First-principles data

HSE06 gives monoclinic C2H4O2N2 (space group P2_1/c) a computed band-gap energy of 4.82 eV.

r²SCAN gives monoclinic Sc4CuGa (space group Cm) a magnitude of C_Q(Ga) of 31.5 MHz and a Ga NQR frequency ν_NQR (highest line) of 16.7 MHz.